First-principles data

triclinic C8H11NO7 (space group P-1); r2SCAN+rVV10; elastic constant (C24) 20.3 GPa; elastic constant (C25) 1.4 GPa; elastic constant (C26) -3.9 GPa; elastic constant (C34) 37.4 GPa; elastic constant (C35) 4.1 GPa; elastic constant (C36) -0.1 GPa
La2Au2Si3 (space group Cmcm); r2SCAN; reflectance (450 nm) 54 %; reflectance (550 nm) 52 %; reflectance (633 nm) 55 %; reflectance (650 nm) 55 %
triclinic C13H15NO2 (space group P-1); r2SCAN+rVV10; elastic constant (C45) -0.6 GPa; elastic constant (C46) 3.0 GPa; elastic constant (C56) -0.3 GPa
Li10Zn4O9 (space group P42/nmc); r2SCAN; formation energy -1.9 eV/atom
monoclinic Na3YU2Se6 (space group C2/m); r2SCAN+rVV10 shifted to the HSE06 gap; refractive index at 589 nm (at 43° from a) 2.14; refractive index at 589 nm (at 44° from b) 2.40; refractive index at 589 nm (at 28° from c) 2.34
Ba2V5O8(PO4)4 (space group Cm); r2SCAN+U; effective density of valence states at 300 K 2.2e+20 per cm³; distance to the next valence band of its spin 0.00 eV; distance to the valence top of the other spin 1.68 eV
triclinic KSmHP3O10 (space group P-1); r2SCAN shifted to the HSE06 gap (remark: 4f levels left out); onset of direct absorption at 1 per μm 8.06 eV; calculated onset above band gap 0.63 eV; onset of direct absorption at 10 per μm 8.57 eV; direct absorption at 589 nm 0.00 per μm; efficiency of an ideal solar cell 0.5 μm thick by direct absorption 0.0 %
orthorhombic AgInSe2; r2SCAN+rVV10 shifted to the HSE06 gap; refractive index at long wavelengths 2.71; electronic permittivity 7.33; refractive index at 589 nm 2.82; birefringence at long wavelengths 0.014; birefringence at 589 nm 0.050; onset of direct absorption at 1 per μm 1.12 eV [measured: AgInSe2 (I-42d): size of the birefringence 0.003 (ne > no); AgInSe2 (chalcopyrite, I-42d): refractive index 2.62 (at 10600 nm), electronic permittivity 7.2]
tetragonal Sr2NiPt4Si3 (space group P-4m2); r2SCAN; resistivity times mean free path along worst axis 51.9 ×10⁻¹⁶ Ω m²
Mn2NiGa martensite (space group I-4m2); r2SCAN; magnetic moment 0.1 μB/atom
orthorhombic Tl2PbNiF6 (space group Pmmn); r2SCAN+U; quadrupole coupling size (Ni) 1.58 MHz; highest NQR line (Ni) 0.789 MHz
monoclinic Na2AgPaBr8 (space group P2/m); r2SCAN+rVV10; nearest neighbours (Ag–Br) 2.56 Å; nearest neighbours (Pa–Br) 2.70 Å; nearest neighbours (Na–Br) 2.81 Å
hexagonal ZrNbGaC (space group P-6m2); r2SCAN; formation energy -0.7 eV/atom
tetragonal SrPtGa6 (space group P4/mmm); r2SCAN; interband ε2 (3 eV) 15; interband ε2 (5 eV) 6.9
trigonal SrRhIrP2 (space group P3221); r2SCAN; electrons per atom (filled shells, Rh 4d) 8.3; band centre from the valence band top (filled shells, Rh 4d) -3.22 eV; electrons per atom (filled shells, Ir 5d) 8.1; band centre from the valence band top (filled shells, Ir 5d) -3.62 eV; electrons per atom (filled shells, P 3p) 3.7; band centre from the valence band top (filled shells, P 3p) -4.54 eV
tetragonal CuMgO2 (space group I41/amd); r2SCAN; energy above hull 67 meV/atom; cohesive energy 4.63 eV/atom; density 5.22 g/cm³
orthorhombic BaAg5In2 (space group Immm); r2SCAN; resistivity times mean free path along worst axis 19.7 ×10⁻¹⁶ Ω m²
monoclinic Gd5Tc2O12 (space group C2/m); r2SCAN; magnetic moment 0.0 μB/atom
Ag2InGeSe4 (space group Pmn21); r2SCAN+rVV10; plasma frequency 2.78 eV; rms Fermi velocity 7.02 ×10⁵ m/s; resistivity times mean free path 45.0 ×10⁻¹⁶ Ω m²; lowest plasma frequency 0.43 eV; highest plasma frequency 4.72 eV; resistivity times mean free path along best axis 15.6 ×10⁻¹⁶ Ω m²
Sr2ZrF8 (space group C2/m); r2SCAN shifted to the HSE06 gap; onset of direct absorption at 1 per μm 7.80 eV; calculated onset above band gap 0.07 eV; onset of direct absorption at 10 per μm 8.11 eV; direct absorption at 589 nm 0.00 per μm; efficiency of an ideal solar cell 0.5 μm thick by direct absorption 0.0 %
monoclinic AgSnF5 (space group C2/c); r2SCAN; energy above hull 2 meV/atom; cohesive energy 3.77 eV/atom; density 4.62 g/cm³; formation energy with spin-orbit coupling -2.258 eV/atom
orthorhombic RbAgBrCl (space group Cmcm); r2SCAN+rVV10; electron mass (along c) 0.35 m_e; electron mass (along a) 0.38 m_e; electron mass (along b) 0.39 m_e
monoclinic AgAuTeSe3 (space group P21/m); r2SCAN+rVV10; nearest neighbours (Se–Se) 2.42 Å; nearest neighbours (Au–Se) 2.51 Å; nearest neighbours (Ag–Se) 2.56 Å; nearest neighbours (Au–Te) 2.66 Å
hexagonal Zr5ZnSi3 (space group P63/mcm); r2SCAN; mean interband ε2 from 800 to 2500 nm 27